DFT-HSE06 run on O-vacancy defect near the SiO₂/Si(001) interface, structure 3, 0.4 Å into the amorphous SiO2 from interface 1, at a site bonded to 2 Si (remark: one site in one model; this method missed its lab check) finished: isotropic hyperfine coupling constant A_iso of the 29Si nucleus with the most spin density, charge state +1 = -407.3 MHz
DFT-HSE06 run on V_O+Cl near the interface of the HfO₂/SiO₂/Si(001) stack, 0.1 Å into the amorphous SiO2 from interface 1, the upper (001) face of Si against SiO2 (remark: one site in one model; the passivant doesn't stay bonded at the defect; its rebonding leaves an atom further out short of a bond; this method missed its lab check) finished: isotropic hyperfine coupling constant A_iso of the 29Si nucleus with the most spin density, charge state 0 = -176.8 MHz